compound & case & method & remark & interlayer separation Δz between cation planes 7 and 8 (plane 1 at the positive polar surface) [Å] \\
\hline
a free-standing (011) film of 8 cation layers cut from polar orthorhombic (Pca21) HfO2 & polar axis c, with 4 H2O taken up on each face per 37 Å² cell & r²SCAN+rVV10 & not checked against measurements & 1.785 \\
unsupported 8-cation-layer (011) slab cleaved from ferroelectric o-Hf0.5Zr0.5O2 (Pca21) & polar axis along c, alternating Hf/Zr layers, 3 F⁻ added to the positive face and 3 F substituted for O on the negative face per 1×2 cell (75 Å²) & r²SCAN+rVV10 & not checked against measurements & 1.671 \\
unsupported 8-cation-layer (101) slab cleaved from ferroelectric o-ZrO2 (Pca21) & 1 N on O sites at the positive face and as many added H⁺ at the negative face per 37 Å² cell, polar c axis & r²SCAN+rVV10 & not checked against measurements & 1.637 \\